Calculated properties

* NbW2MoS8 (space group P3m1), neutral S vacancy (site 7 of 8), 36-atom cell: rev-vdW-DF2 density of states within about 0.4 eV of the Fermi energy 0.251 states/eV per atom
* Ni3PtGeSi3 (space group Pm): optB88-vdW density of states within about 0.4 eV of the Fermi energy 0.321 states/eV per atom
* Mn3PtNi2Sb3 (space group #156): r2SCAN+rVV10 density of states within about 0.4 eV of the Fermi energy 0.274 states/eV per atom, spin polarization around the Fermi energy 55.18 %, largest on-site spin moment 3.893 μ_B
* Ge3C (space group #160): AM05 density of states within about 0.4 eV of the Fermi energy 0.141 states/eV per atom
* cubic ZrC, neutral C vacancy defect (VC), 32-atom simulation cell: GGA-PBEsol density of states within about 0.4 eV of the Fermi energy 0.230 states/eV per atom
* Sn2GeSi (space group Pmm2), under +0.5% of biaxial strain in the (001) plane ({001} on the underlying tetragonal axes): revPBE density of states within about 0.4 eV of the Fermi energy 0.086 states/eV per atom
* CaHfIrZn (space group #216), neutral antisite Ca on the Zn sublattice (CaZn), 32-atom simulation cell: GGA-PBE density of states within about 0.4 eV of the Fermi energy 0.571 states/eV per atom
* CrMoN2 (space group #194), Ti incorporated on the Mo sublattice (TiMo), 25% Ti substitution: LAK density of states within about 0.4 eV of the Fermi energy 0.647 states/eV per atom
* CoNi3Pd4 (space group #166), neutral antisite Pd on the Co sublattice (PdCo), 32-atom simulation cell: GGA-PBEsol density of states within about 0.4 eV of the Fermi energy 1.367 states/eV per atom, spin polarization around the Fermi energy -63.10 %, net spin magnetisation per cell 20.25 μ_B, largest on-site spin moment 2.068 μ_B
* ordered Zr0.5Ti0.5N (space group #187): GGA-PBEsol density of states within about 0.4 eV of the Fermi energy 0.297 states/eV per atom
* Si4GeC3 (space group #215), Sn incorporated on the Si sublattice (SnSi), sublattice concentration 1/16: optB88-vdW (remark: doubtful) density of states within about 0.4 eV of the Fermi energy 0.101 states/eV per atom
* MoW2N3 (space group R32), neutral N vacancy, 24-atom cell: revTPSS density of states within about 0.4 eV of the Fermi energy 0.446 states/eV per atom
* ZnAl3C3 (space group #160): GGA-PBE (remark: doubtful) density of states within about 0.4 eV of the Fermi energy 0.387 states/eV per atom
* B2 TiRu (space group Pm-3m): vdW-DF2 density of states within about 0.4 eV of the Fermi energy 0.379 states/eV per atom
* ordered W0.25Mo0.75N (space group #8), vanadium incorporated on the W sublattice (site 1 of 2), sublattice concentration 1/4: GGA-PBEsol density of states within about 0.4 eV of the Fermi energy 0.428 states/eV per atom
* RuCu2Al6 (space group #164): revTPSS density of states within about 0.4 eV of the Fermi energy 0.378 states/eV per atom
* CuIn5O8 (space group #216): GGA-PBE density of states within about 0.4 eV of the Fermi energy 0.220 states/eV per atom
* SbNbTe4 (space group #31): PBE+D3(BJ) density of states within about 0.4 eV of the Fermi energy 0.540 states/eV per atom
* ordered Si0.5Ge0.5 (space group #45), neutral antisite Ge on the Si sublattice (GeSi), 32-atom simulation cell: GGA-PBEsol density of states within about 0.4 eV of the Fermi energy 0.199 states/eV per atom
* NaYBi (space group #139): GGA-PBEsol density of states within about 0.4 eV of the Fermi energy 0.460 states/eV per atom
* CaF2-type CoSi2: GGA-PBE (remark: doubtful) density of states within about 0.4 eV of the Fermi energy 0.381 states/eV per atom
* LiNiZn2 (space group #225), W incorporated on the Li sublattice (WLi), 25% W substitution: WC density of states within about 0.4 eV of the Fermi energy 0.438 states/eV per atom
* Rh2Ni3Al10 (space group #123), neutral antisite Ni on the Al sublattice (NiAl) (next to 6 Al and 4 Ni), 30-atom simulation cell: GGA-PBEsol density of states within about 0.4 eV of the Fermi energy 0.449 states/eV per atom
* δ′-Ti2N, C incorporated on the N sublattice (CN), 10% C substitution: LDA density of states within about 0.4 eV of the Fermi energy 0.491 states/eV per atom